Mn4NiSiP4 (space group I-42m) | DFT-r2SCAN | calculated density 4.42 g/cm3 | energy above the lowest-energy combination of other phases 202 meV per atom | cohesive energy 3.92 eV/atom